Computed values

Crystal & Symmetry & Functional & Remark & E$_f$ [eV per atom] & lab value \\
\hline
HfZrSiGeO8 & I-4m2 & DFT-PBE & - & -2.85 & - \\
ordered Rb$_{0.5}$K$_{1.5}$SeBr$_6$ & P-4m2, tetragonal & PET-OMat-S (machine-learned potential) & - & -1.04 & - \\
orthorhombic ZnSiN$_2$ & Pna2$_1$, orthorhombic & DFT (LDA) & doubtful: it includes the strain energy of another functional's geometry & -1.30 & - \\
zincblende GaAs & F-43m, cubic & DFT-PBEsol & - & -0.31 & formation enthalpy -71 kJ/mol (298 K) \\
Ta-Nb-Ru compound Ta$_2$NbRu$_9$ & Cmmm, orthorhombic & PET-OMat-S (machine-learned potential) & - & -0.15 & - \\
Al$_2$InP$_2$As & Imm2, orthorhombic & DFT-PBEsol & - & -0.42 & - \\
hafnium oxide HfO$_2$ & Pbca, orthorhombic & vdW-DF-cx & doubtful: it includes the strain energy of another functional's geometry & -3.74 & HfO2 (phase not stated): formation enthalpy -266 kcal/mol (298 K) \\
indium gallium antimonide In$_2$GaSb$_3$ & I-4m2, tetragonal & PET-OMat-S+D3(BJ) (machine-learned potential) & - & -0.04 & - \\